Simulation summary

Formula & Symmetry & Theory & Remark & ΔE$_{f}$ [eV per atom] \\
\hline
Sc2GaAlO6 & P-6m2 & DFT-PBEsol & - & -3.07 \\
Ge$_{2}$SbAsTe$_{5}$ & P3m1, No. 156 & DFT (LDA) & doubtful: it includes the strain energy of another functional's geometry & -0.06 \\
Sn2SeTe3 & P3m1 & LAK & doubtful: it includes the strain energy of another functional's geometry & 0.11 \\
MnRuCo$_{2}$Pb$_{2}$ & P$\bar{3}$m1, No. 164 & DFT-PBE & - & 0.37 \\